## AgNbN2 (R-3m), (01-12) surface
DFT-r2SCAN results
valence band maximum below the vacuum level: 5.3 eV